DFT results

methylated amorphous SiO2 with 2.8 × 10¹⁴ Si-CH3/cm² and 1.4 × 10¹⁴ OH/cm² (SiOCH model), reaction O-H* + RuO4 → O-RuO3(OH)*, 1.45 nm² of surface per supercell / optB88-vdW//r²SCAN+rVV10 (remark: r2SCAN+rVV10 missed its lab check on barriers; one patch of a glass that a learned potential made; the slab may have a lower form) / energy of the transition state with respect to the separated reactants: 0.69 eV
fragmentation of gaseous HfCl(OH)2 into HfCl(OH) and OH⁻ upon electron capture / PBE0-D3(BJ)//ωB97X-D3(BJ) (remark: not checked against measurements; the spin-orbit correction may lower a closed shell slightly too much) / minimum energy thermochemically required for the reaction at 0 K: 4.05 eV
amorphous 5:1:6 indium-gallium-zinc oxide, Zn atom (with a share of the trapped electrons; neighbours O at 1.98, 1.98 and 1.99 Å; nearest metal In at 2.61 Å; 4.49 Å from the defect) at an O vacancy holding one H (charge -1; as H on metal; the missing O was bonded to 1 In, 1 Ga and 1 Zn; nearest metals Ga at 1.6 Å, In at 2.2 Å, Zn at 2.9 Å, In at 3.3 Å and In at 3.5 Å) / LAK on r²SCAN geometries (remark: such values missed their lab check; a learned potential made the glass; it may ionize in a larger cell; metals trap two of the electrons, and in HSE06 such forms are almost never as stable as charge +1; the sign means little, as η is near 1) / ⁶⁷Zn quadrupolar coupling constant C_Q: -7.7 MHz / EFG tensor asymmetry: 0.89
bare (0001) face of ruthenium, reaction SiMe3(OMe) → C4H11OSi* + H* (by C-H scission; SiMe3(OMe) = methoxytrimethylsilane), 1.01 nm² of surface per supercell / RPBE//r²SCAN+rVV10 (remark: r2SCAN+rVV10 missed its lab check on barriers) / activation barrier from the adsorbed state: 0.67 eV / energy of the transition state with respect to the separated reactants: 1.31 eV
aminated monoclinic HfO2(001), with 3.8 bridging NH2 and 3.8 bridging OH per nm², etch step *Hf + *OH + HF(g) → *Hf-F + H2O(g) (HF turning OH into H2O), 1.06 nm² cell / ωB97M-V//r²SCAN+rVV10 (remark: not checked against measurements; the surface is metastable, as it has a lower form) / activation energy from the adsorbed state: 0.13 eV / ETS − E_separated reactants: -0.25 eV
TiN(001)–amorphous HfO2–TiN(001) junction, Ti atom (bonded to 4 N at 1.98 to 2.13 Å; 3.5 Å from the defect's centre; in the electrode's outer plane) at Al on N's site (2.6 Å into the amorphous HfO2 from the electrode's outer plane) in a stack / PBEsol ΔSCF on r²SCAN geometries (remark: atoms' shifts narrowly missed their lab check; one small model of the interface; the stack has a lower, rebuilt form; includes a wider rearrangement of the stack; atoms move off their sites) / Ti 2p3/2 XPS peak position in binding energy (EF = 0, calibrated to one measured peak): 454.88 eV / Ti 2p XPS peak shift on the binding-energy scale, measured from the mean position inside the defect-free electrode: -0.73 eV / initial-state Ti 2p CLS vs. the mean electrode-interior line without the defect: -0.83 eV / screening term of ΔBE(Ti 2p) vs. avg. BE inside the electrode without the defect: 0.10 eV
Zr (P63/mmc), Co migration by the interstitial mechanism / r²SCAN / local magnetic moment on Co in the most stable configuration: 0.0 μB / ΔV_rel (ground state): 12.6 Å^3 / minimum Co-Zr distance in the ground state: 2.39 Å
free-standing ZrO2 slab (parent phase: polar orthorhombic Pca21, orientation: (110), cation layers: 8), bulk P ∥ c, clean slab / one-shot HSE06 on r²SCAN+rVV10 orbitals and geometries (remark: not checked against measurements; the k-mesh can miss a band edge) / electron affinity (EA) based on the bulk conduction band edge, averaged over the top and bottom surfaces: 1.24 eV
cyclo[CH(SiI2)CHCHCHCH] adsorbed on Ni/Si-terminated NiSi(010) (axes b < a < c) / rev-vdW-DF2 (remark: a bond is so stretched that an adsorbate may be little more than its pieces) / net Bader charge of the adsorbate: -1.22 e / work-function difference between the surface with and without the adsorbate, one adsorbate per 1.16 nm²: -0.43 eV / ω_max of the adsorbate (harmonic): 3103 1/cm
CH2NH adsorbate on the mixed molybdenum/nitrogen termination of beta-Mo2N(001) / rev-vdW-DF2 / zero-point energy change on adsorption (ΔZPE): 0.02 eV / net Bader charge of the adsorbate: -0.84 e / work-function difference between the surface with and without the adsorbate, one adsorbate per 1.08 nm²: -0.29 eV / ω_max of the adsorbate (harmonic): 3325 1/cm
the reaction cyclo[CH2CHCHCHCHCH]* → C6H6* + H* on Rh(111) / optB88-vdW//rev-vdW-DF2 (remark: the same calculation in rev-vdW-DF2 missed its lab check) / activation barrier relative to the adsorbed reactant: 0.43 eV
gaseous Nb(NtBu)Cl2, name: (tert-butylimido)dichloroniobium / PBE0-D3(BJ)//ωB97X-D3(BJ) (remark: not checked against measurements; a ground state's spin is unsure) / AEA: 1.64 eV / vertical photodetachment energy of the anion: 1.94 eV
amorphous indium-gallium oxide (3:1 In:Ga), O atom (bonded to 4 In; 2.71 Å from the defect) at interstitial H (charge -1; as a hydroxyl; nearest metals In at 2.6 Å, In at 2.6 Å, In at 2.6 Å, In at 2.8 Å and In at 3.1 Å) / HSE06 on r²SCAN geometries (remark: such values missed their lab check; a learned potential made the glass; it may ionize in a larger cell; metals trap two of the electrons, and in HSE06 such forms are almost never as stable as charge +1; includes a lasting rearrangement of the glass; the sign means little, as η is near 1) / ¹⁷O quadrupolar coupling constant C_Q: 2.94 MHz
the reaction CCN* → C2* + N* on Si-terminated C54-TiSi2(111) / rev-vdW-DF2 (remark: not checked against measurements; the surface itself rearranges) / energy of reaction with all species adsorbed separately: -0.25 eV
t-ZrO2 (101) slab in vacuum (P42/nmc, 6 cation layers), 3.6 × 3.6 × 5.2 Å cell setting, bare surfaces, 2 Zr replaced by Gd in the topmost cation layer and 1 O removed from the slab per 45 Å² cell / PBEsol on r²SCAN+rVV10 geometries (remark: not checked against measurements) / dopant formation energy with bixbyite Gd2O3 as source and monoclinic ZrO2 as sink: -0.727 eV per Gd / vacuum-level offset of the doped film minus that of the undoped film (dopant-side face relative to the opposite face): -0.16 eV
a single Cu adatom at a close-packed step, with Mn in every second site of its edge, of Cu(100) / transition-state theory on r²SCAN+rVV10 with PBEsol's prefactor (remark: this method missed its lab check on barriers; the added element's arrangement is assumed) / single-path rate of terrace migration by hopping at 25 °C: 62 s⁻¹ / single-path rate of terrace migration by hopping at 100 °C: 9100 s⁻¹ / single-path rate of terrace migration by hopping at 250 °C: 2.7e+06 s⁻¹ / single-path rate of terrace migration by hopping at 400 °C: 6.3e+07 s⁻¹
acid dissociation [Au(H2O)2]⁺ ⇌ [Au(OH)(H2O)] + H⁺ in water / r²SCAN-D4/SMD//B3LYP-D4 with 12 explicit outer waters (remark: the same calculation in ωB97M-V/SMD missed its lab check; the method's mean absolute error on like measurements is 2.6 log units) / −log Ka at 25 °C: 2.5
non-crystalline InGaZnO4, O atom (bonded to 1 In and 2 Ga; 2.30 Å from the defect) at an O vacancy holding two H (charge 0; as two H on metals; the missing O was bonded to 3 In and 1 Ga; nearest metals Ga at 1.7 Å, In at 2.1 Å, In at 2.3 Å, In at 2.6 Å and Zn at 3.4 Å) / r²SCAN (remark: not checked against measurements; a learned potential made the glass; with the core hole its sign may differ) / initial-state O 1s core-level binding energy shift relative to the O average in the defect-free film: 0.58 eV / initial-state ΔBE(O 1s) vs. the same atom without the defect: 0.15 eV
the intermediate in the aqueous cleavage of the Si-H bond of Si(OH)F2-H by HF, 3 further explicit waters, etchant at 1 mol/L, associative path; at this point: adduct / ωB97M-V/SMD//B3LYP-D4 / Si–H(leaving group) Wiberg bond index: 0.83 / IAO-derived charge of the silicon center: 1.76 e / IAO partial charge of the leaving hydrogen atom: -0.24 e
otherwise hydrogen-saturated 2×1 silicon (001) surface, band of the rock of NH2 bonded to Ge (one mode per cell) at the reacting site after the step NH3(g) → NH2* + H* (at the two atoms of one dimer (bare Ge and bare Ge)), computational cell 2.4 nm² in area / r²SCAN+rVV10 (remark: not checked against measurements; this method's intensities are noisy on Si and Ge, and weak ones by twofold or more; the product may have lower forms) / per-cell infrared absorption intensity for light polarized normal to the surface: 0.0 km/mol
the aqueous cleavage of the Al-N bond of Al(OH)2(H2O)-NHAl(OH)2(H2O) (a cluster model of AlN) by HBr, 3 further explicit waters, etchant at 1 mol/L, its parts already together, direct path with no adduct / ωB97M-V/SMD//B3LYP-D4 (remark: this method missed its lab check; the metal has fewer neighbors than in many solids, so may react far more easily than its film; the metal may hold too few waters; ωB97M-V's barriers on metals are below measured ones; forms with a further bridge, which can be much lower, were left out) / overall free-energy barrier ΔG‡ (25 °C, largest climb from the reactants or any earlier minimum): 67.9 kJ/mol / log10 of the Eyring rate constant per bond (s⁻¹) at 25 °C and 1 M preassociated etchant: 0.9
gaseous Nb(OH), name: hydroxoniobium / binary-encounter-Bethe (BEB) theory on Hartree-Fock orbitals with an ωB97M-V threshold (remark: not checked against measurements; Hartree-Fock's electronic state may differ from DFT's) / ⟨σ_ion v⟩ for Maxwellian electrons at kT_e = 2 eV: 1.3e-15 m³/s / ⟨σ_ion v⟩ for Maxwellian electrons at kT_e = 3 eV: 5.7e-15 m³/s / ⟨σ_ion v⟩ for Maxwellian electrons at kT_e = 5 eV: 2.3e-14 m³/s / ⟨σ_ion v⟩ for Maxwellian electrons at kT_e = 10 eV: 7.8e-14 m³/s
gas-phase dissociative ionization e⁻ + AlMe(OSiH3) → Al(OSiH3)⁺ + CH3 + 2 e⁻ / PBE0-D3(BJ)//ωB97X-D3(BJ) (remark: not checked against measurements) / minimum energy thermochemically required for the reaction at 0 K: 10.30 eV
the reaction CH3F* → CH3* + F* on Ru/Si-terminated CsCl-type RuSi(110) / harmonic transition-state theory on RPBE//rev-vdW-DF2 / log10 of the backward rate constant in site⁻¹ s⁻¹ at 300 °C and unit coverages: -3.9 / log10 of the reactive sticking probability at 300 °C: -11.9